With PBEsol, we obtain for Mo2Ru (Fd-3m, cubic) a formation energy per atom of 0.36 eV atom⁻¹.